First-principles data

crystal  system  theory  remark  result
reaction Ru(EtCp)2* → Ru(cyclo[C(CH2CH3)CCHCHCH])(EtCp)* + H* on Ru(10-15) precovered with 5.9 CO per nm²  supercell area of 1.69 nm²  r2SCAN+rVV10//rev-vdW-DF2  the same calculation in rev-vdW-DF2 missed its lab check on clean surfaces' barriers; the barrier may be too low, as DFT didn't follow the whole path; any barrier to entering the layer is left out  transition-state level on the energy profile, with the gas-phase reactant as zero -3.26 eV
HCOOH* → HCOO* + H* on Cp-precovered Ir(111) (1.9 Cp/nm²)  supercell area of 1.61 nm²  RPBE//rev-vdW-DF2  the layer has a lower arrangement that the search missed; any barrier to entering the layer is left out  transition-state level on the energy profile, with the gas-phase reactant as zero 0.44 eV
loss of one I atom from adsorbed CH3CH2I to the Mo(110) surface, leaving C2H5* and I*, at a C6H6 precoverage of 1.7 per nm²  supercell area of 1.75 nm²  optB88-vdW//rev-vdW-DF2  the same calculation in rev-vdW-DF2 missed its lab check on clean surfaces' barriers; any barrier to entering the layer is left out; further bonds break past the saddle  transition-state level on the energy profile, with the gas-phase reactant as zero -1.33 eV
HCl* dissociation into Cl* and H* on N-precovered, Si-terminated tetragonal WSi2(112) (7.2 N/nm²)  supercell area of 1.24 nm²  RPBE//rev-vdW-DF2  the saddle has no imaginary mode on a rigid slab; the surface itself rearranges; any barrier to entering the layer is left out  transition-state level on the energy profile, with the gas-phase reactant as zero 0.25 eV
the reaction SiH3CH3* → SiH2CH3* + H* on Si-terminated Mo3Si(110) precovered with 3.7 PF3 per nm²  1.35 nm² cell  rev-vdW-DF2  this method missed its lab check on clean surfaces' barriers; the saddle has no imaginary mode on a rigid slab; the layer rearranges into a higher form than its reference, and a lower one may exist  transition-state level on the energy profile, with the gas-phase reactant as zero -0.86 eV; TS energy shift, covered minus clean surface, gas-referenced 0.26 eV
decomposition of Ni(CH2CHCH2)2* to Ni(CH2CHCH2)* + CH2CHCH2* on Cl-covered Ni/Si-terminated NiSi(111) at 5.2 Cl/nm²  supercell area of 1.16 nm²  RPBE//rev-vdW-DF2  the layer rearranges into a higher form than its reference, and a lower one may exist; the search may have missed a lower arrangement of the layer  transition-state level on the energy profile, with the gas-phase reactant as zero 0.62 eV
reaction AlH3(N(CH3)3)* → AlH2(N(CH3)3)* + H* on Al/Ir-terminated IrAl(110) precovered with 9.8 F per nm²  supercell area of 1.02 nm²  RPBE//rev-vdW-DF2  the layer has a lower arrangement that the search missed; the surface itself rearranges; counts from the reactant's rearranged layer; the top may be too high, as its layer is in a higher form than the reactant's; the search may have missed a lower arrangement of the layer; may include a further rebuilding of the surface  transition-state level on the energy profile, with the gas-phase reactant as zero -3.38 eV
surface reaction HCHO* → CH2* + O* over Rh(111) in the presence of 1.9 adsorbed acac groups per nm²  1.57 nm² cell, acac: acetylacetonate  rev-vdW-DF2  this method missed its lab check on clean surfaces' barriers; any barrier to entering the layer is left out  transition-state level on the energy profile, with the gas-phase reactant as zero -0.01 eV